Calculations on Al1 Cu6 Mg1 (P6̄m2) with hybrid DFT (HSE06) yield a mean density of states in a window of roughly ±0.4 eV centred on E_F of 0.241 states/eV per atom.
Calculations on Ca1 O6 Sr1 Ti2 (I4̄2m) with DFT-PBEsol yield a formation energy of -3.3 eV atom⁻¹.
With DFT (LDA), we obtain for a free-standing 2D crystal of Sb1 Se1 (C2/m) (number of layers: 1) a mean density of states in a window of roughly ±0.2 eV centred on E_F of 0.051 states/eV per atom.
Calculations on Zr at the Ti position in Ag1 Mn1 S4 Ti1 (Imma) (1 of 4 replaced) with TM (remark: doubtful: it includes the strain energy of another functional's geometry) yield an energy of substitution of -0.6 eV.
Calculations on the (001) surface of CrAg8 (I4/mmm) (4.1 Å film) with DFT-PBEsol (remark: doubtful) yield a mean density of states in a window of roughly ±0.2 eV centred on E_F of 0.371 states/eV per atom and a spin polarisation in the vicinity of the Fermi level of -34.22 %.
Calculations on Hf substituting for Zr in ScZrBi (I4/mmm) (1 in 10) with DFT (r2SCAN) yield an energy of substitution of 0.3 eV.
With SevenNet-l3i5 (machine-learned potential), we obtain for SrRuPb2O6 (P21/c) a bulk modulus K of 74 GPa.
With SevenNet-0 (machine-learned potential), we obtain for Cu1 Hf1 Ir1 Sc1 (F4̄3m) a bulk modulus K of 147 GPa.
Calculations on MgAlGaSnAs4 (I-4) with mTASK yield a conduction-band effective mass of 0.15 m_0.
With DFT (r2SCAN), we obtain for the (0001) surface of TaRh3 (R-3m) (4.4 Å film) an E_vac − E_F of 4.9 eV.
With hybrid DFT (HSE06), we obtain for Co2Pd3Pt5Cu6 (P1) a magnetization M of 0.3 μB per atom.
With vdW-DF2, we obtain for Sn substituting for Sb in In3P2Sb (P21) (1 in 4) (remark: doubtful: it includes the strain energy of another functional's geometry) an energy of substitution of 0.6 eV.
Calculations on Cu2 In1 Pd8 (C2/m) with SevenNet-0 (machine-learned potential) (remark: without LO-TO splitting) yield a top zone-centre optical mode of 186 cm^-1.
Calculations on Co at the Ge position in A15 Cr₃Ge (1 of 8 replaced) with DFT (r2SCAN) yield a lattice constant a of 4.535 Å, a ⟨d_NN⟩ (dopant site, 12-fold coordination) of 2.499 Å and a ΔV/V (per-atom volumes) of -0.756 %.
With r2SCAN+rVV10, we obtain for the (100) Al1 Fe6 Ga2 surface (C2/m) (thickness t = 3.9 Å) a largest atomic spin magnetic moment of 3.208 Bohr magnetons.
With r2SCAN+D3(BJ), we obtain for the (100) surface of K2CaSn2S4 (C2/m) (6.5 Å film) a γ_surf of 0.4 J/m².
Calculations on a neutral missing Sc atom (site 1 of 3) in Hf1 Mg1 N8 Sc6 (C2/m) (pure-element reservoirs, 48-atom supercell) with r2SCAN+D3(BJ)-ATM yield a formation enthalpy of 10.1 eV.
With DFT-PBEsol, we obtain for BaAuFeF6 (C2) (remark: doubtful: two programs disagree under PBEsol) a largest atomic spin magnetic moment of 4.101 Bohr magnetons.
Calculations on Pd5 Sn1 (Cmmm) with HISS yield a theoretical E_gap of 0.0 eV.
Calculations on a neutral missing Y atom in Cu1 Se7 Si1 Y3 (P6₃) (supercell of 24 atoms) with DFT (r2SCAN) yield an average outward displacement of the defect's nearest neighbors of 0.033 Å and a largest displacement of a host atom of 0.213 Å.
Calculations on Mo3 Nb2 (R3̄m) with DFT (r2SCAN) yield a formation energy of -0.1 eV atom⁻¹.
Calculations on Br1 I3 Li1 Mn1 Na1 (P1) with DFT (r2SCAN) (remark: doubtful) yield a conduction-band effective mass of 7.73 m_0.
Calculations on Sc at the La position in lanthanum copper oxide (Cmce) (1 of 8 replaced) with DFT-PBEsol yield a mean density of states in a window of roughly ±0.4 eV centred on E_F of 0.168 states/eV per atom.
With DFT-PBEsol, we obtain for the (112̄0) Ag5 Pd1 Sn2 surface (P3m1) (thickness t = 6.1 Å) an E_vac − E_F of 4.3 eV.
Calculations on a neutral missing C atom (next to 4 Nb and 2 Ta) in C4 Nb2 Ta1 Ti1 (P4/mmm) (supercell of 32 atoms) with DFT (r2SCAN) yield a mean density of states in a window of roughly ±0.4 eV centred on E_F of 0.316 states/eV per atom.
With r2SCAN+D3(BJ), we obtain for Hf2Au3 (P4/nmm) a formation energy of -0.6 eV atom⁻¹.
With mBEEF, we obtain for Bi2 C1 Sc2 Ti2 (I4/mmm) a theoretical E_gap of 0.0 eV.
Calculations on the (110) surface of Mo5Pt4 (I4/mmm) (11.8 Å film) with DFT (r2SCAN) yield a γ_surf of 2.3 J/m².
With DFT (LDA), we obtain for the (100) As1 Cu1 Ge1 Zr1 surface (P4/nmm) (thickness t = 9.2 Å) a mean density of states in a window of roughly ±0.2 eV centred on E_F of 0.417 states/eV per atom.
With hybrid DFT (HSE06), we obtain for a neutral missing In atom (site 5 of 7) in As4 In7 N2 P1 (Imm2) (supercell of 28 atoms) a theoretical gap between the highest occupied and lowest unoccupied levels of 0.000 eV.
With hybrid DFT (HSE06), we obtain for the (010) Ca2 O6 Pb1 Sn1 surface (P2₁/c) (thickness t = 5.8 Å) an ionization energy of 6.7 eV.
With PET-OMat-S (machine-learned potential), we obtain for a neutral missing Si atom (next to 2 Ge, 3 Mo, 3 Si and 2 Ta) in Ge2 Mo1 Si4 Ta2 (C2) (pure-element reservoirs, 27-atom supercell) a formation enthalpy of 1.1 eV.